[r2SCAN] Sr2OsN4 in P21/m: mean Bader charge (Sr) = 1.57 e, mean Bader charge (Os) = 1.95 e, mean Bader charge (N) = -1.27 e
[r2SCAN+rVV10] La2PS in Pmmn: mean Bader charge (La) = 1.65 e, mean Bader charge (P) = -1.82 e, mean Bader charge (S) = -1.48 e
[r2SCAN+rVV10] K2TiSe3 in C2/c: mean Bader charge (K) = 0.82 e, mean Bader charge (Ti) = 1.70 e, mean Bader charge (Se) = -1.11 e
[r2SCAN] CaRh2IrC in P4/mmm: mean Bader charge (Ca) = 1.33 e, mean Bader charge (Rh) = -0.11 e, mean Bader charge (Ir) = -0.27 e, mean Bader charge (C) = -0.84 e
[r2SCAN] YbAuSb in P63mc: mean Bader charge (Yb) = 1.43 e, mean Bader charge (Au) = -0.95 e, mean Bader charge (Sb) = -0.47 e
[r2SCAN] AgBi4F13 in I-4: mean Bader charge (Ag) = 0.83 e, mean Bader charge (Bi) = 2.29 e, mean Bader charge (F) = -0.77 e
[r2SCAN] BiZrSbO6 in P-31c: mean Bader charge (Bi) = 2.10 e, mean Bader charge (Zr) = 2.68 e, mean Bader charge (Sb) = 3.05 e, mean Bader charge (O) = -1.30 e
[r2SCAN+rVV10] Cs2CoFeSe4 in Fddd: mean Bader charge (Cs) = 0.81 e, mean Bader charge (Co) = 0.73 e, mean Bader charge (Fe) = 0.97 e, mean Bader charge (Se) = -0.83 e